Calculated properties

| crystal | system | theory | remark | change in valence band offset (PtSe$_{2}$ VBM minus polar-layer VBM) [eV] | shift in mean atomic-site electrostatic potential of PtSe$_{2}$ with respect to that of the polar layer [V] |
|---|---|---|---|---|---|
| monolayer PtSe2 on a polar monolayer of α-In2Se3-type Ga2Se3 | 1×1 on 1×1 cells, the polar layer strained to fit, as the polar layer's dipole switches from away from PtSe2 to toward it | HSE06 on r2SCAN+rVV10 geometries | not checked against measurements | -1.350 | 1.326 |